Calculated properties

With DFT (LDA), we obtain for the point defect Sb<sub>Mg</sub> in Mg<sub>2</sub>TeO<sub>5</sub> (C2/c) (1/12 substitution) a calculated widest gap in the density of states around E<sub>F</sub> of 0.851 eV and a calculated energy separation between the highest filled and lowest empty states of 0.220 eV.
Calculations on cesium cadmium nickel fluoride (Cs<sub>2</sub>CdNiF<sub>6</sub>) (Fm-3m) with PBEsol+SOC (remark: not the ground state) yield a maximum local spin moment of 1.661 Bohr magnetons and a largest magnitude of the atomic orbital moment μ<sub>L</sub> of 0.177 Bohr magnetons.
With DFT-HSE06, we obtain for a neutral Pd vacancy in LaPdAg2In4 (R-3m) (32-atom cell, from the pure elements) (remark: doubtful: it includes the strain energy of another functional's geometry) a defect formation energy of 1.5 eV.
Calculations on the point defect V<sub>Ni</sub>[0] (site 1 of 5) in Cr-Ni-Ga compound CrNi<sub>14</sub>Ga (P4/mmm) (32-site supercell) with DFT-r2SCAN yield a DOS within ~0.4 eV of E<sub>F</sub> of 1.057 states/eV per atom, a DOS spin polarization near E<sub>F</sub> of -40.15 %, a net spin magnetisation per cell of 20.82 Bohr magnetons and a maximum local spin moment of 2.628 Bohr magnetons.
With MACE-MPA-0 (machine-learned potential), we obtain for MnCo3 (I4/mmm) a G<sub>VRH</sub> of 76.32 GPa, a Hill Young's modulus E<sub>H</sub> of 193.5 GPa, an elastic stiffness c11 of 187.1 GPa, an elastic stiffness c12 of 114.6 GPa, an elastic stiffness c13 of 112.8 GPa and an elastic stiffness c33 of 194.1 GPa.
With DFT-HSE06, we obtain for the point defect B<sub>i</sub>[0] in Ba-Pd-Au-Sn compound Ba<sub>2</sub>Pd<sub>3</sub>AuSn<sub>4</sub> (P-4m2) (30-atom supercell, referenced to the pure elements) (remark: doubtful: it includes the strain energy of another functional's geometry) a defect formation energy of 2.6 eV.
With DFT-PBEsol, we obtain for the point defect S<sub>P</sub>[0] in a sheet of AuPS<sub>2</sub> (32-site supercell) (remark: doubtful: the moment doesn't fit the electron count, so bands are partly filled on this k-mesh) a calculated widest gap in the density of states around E<sub>F</sub> of 0.880 eV and a calculated energy separation between the highest filled and lowest empty states of 0.000 eV.
With EV93, we obtain for the (010) facet of La-Pd-Au-Sn compound LaPdAuSn<sub>2</sub> (P2<sub>1</sub>/m) (film thickness 9.2 Å) a DOS within ~0.2 eV of E<sub>F</sub> of 0.578 states/eV per atom.
Calculations on a sheet of BSe (Fmm2) (4 layers) with r2SCAN+D3(BJ) (remark: doubtful) yield an electron effective mass m* of 0.31 mₑ.
With PBEsol+DMFT, we obtain for the point defect V<sub>B</sub>[0] in scandium cobalt boride (Sc<sub>2</sub>Co<sub>6</sub>B) (Fm-3m) (36-site supercell) a largest lasting magnetic moment of any d shell in the paramagnetic regime of 0.619 Bohr magnetons and a largest unscreened (instantaneous) d-shell local moment of 1.523 Bohr magnetons.
Calculations on scandium tin sulfide (Sc<sub>3</sub>SnS<sub>2</sub>) (C2/m) with DFT-r2SCAN yield a ρ of 4.434 g cm⁻³, an average nearest-neighbor distance of 2.645 Å and an average distance between Sn and its 6 nearest neighbours of 3.011 Å.
Calculations on the (100) surface of TiSi2C3 (Imm2) (9.4 Å film) with DFT-HSE06 yield a surface formation energy of 2.3 J m⁻².
With DFT-PBEsol, we obtain for the La-Ag compound LaAg (Pnma) an E<sub>form</sub> of -0.2 eV/atom.
With BEEF-vdW, we obtain for the Fe-Pt-Ni compound Fe<sub>2</sub>Pt<sub>4</sub>Ni<sub>3</sub> (C2/m) (remark: doubtful: it includes the strain energy of another functional's geometry) an E<sub>form</sub> of -0.1 eV/atom.
With r2SCAN+D3(BJ), we obtain for a sheet of UNI (P4/nmm) (number of layers: 2) a maximum local spin moment of 1.619 Bohr magnetons.
With MVS, we obtain for the point defect Pt<sub>V</sub> in scheelite-type VYO<sub>4</sub> (I4<sub>1</sub>/a) (1/4 substitution) a net spin magnetisation per cell of 0.991 Bohr magnetons and a maximum local spin moment of 0.392 Bohr magnetons.